r²SCAN run on hexagonal CoGaMn4N2 (space group P-6m2) finished: resistivity times mean free path along worst axis = 41.0 ×10⁻¹⁶ Ω m²
r²SCAN+rVV10 run on Ba2Ag3AuSb4 (space group P-4m2) finished: states at the Fermi level per eV per atom of its element (Ba 5d) = 0.22, states at the Fermi level per eV per atom of its element (Ag 4d) = 0.091, states at the Fermi level per eV per atom of its element (Au 5d) = 0.15, states at the Fermi level per eV per atom of its element (Sb 5s) = 0.031, states at the Fermi level per eV per atom of its element (Sb 5p) = 0.53
r²SCAN+U+rVV10 run on monoclinic Br6FeZr (space group C2/c) finished: field gradient Vzz (Fe) = 19.9 ×10²¹ V/m², field gradient's asymmetry (Fe) = 0.10, field gradient Vzz (Zr) = 0.71 ×10²¹ V/m², field gradient's asymmetry (Zr) = 0.44, quadrupole coupling size (Zr) = 3.04 MHz, highest NQR line (Zr) = 0.880 MHz
r²SCAN run on tetragonal FeGe2RuSr (space group I-4m2) finished: absorption of a small sphere in water (400 to 700 nm) = 14 μm²/μm³, absorption of a small sphere in water (700 to 1350 nm) = 5.6 μm²/μm³